Computed values

We ran PBE on Zr6GeSb2 (space group P-62m) (species: H2, start: crystal) and found that its negative of the reaction energy for H2 uptake is 1.33 eV per molecule and its first-step H2 uptake by mass is 0.49 %.
When Fe3Mn2CoO8 (space group R-3m) is calculated with r²SCAN+U, the density is 5.01 g cm⁻³ and the energy relative to competing phases is 53 meV/atom.
When NiNa2IO6 (space group P1) is calculated with r²SCANh, the E_g (r2SCANh) is 1.63 eV and the ΔE_g (smallest vertical gap minus band gap, r²SCANh) is 0.14 eV.
In experiments on AgF (Fm-3m), the band gap is 2.8 eV (rocksalt, indirect). We ran HSE06 on B1 silver monofluoride and found that its theoretical E_g is 1.4 eV.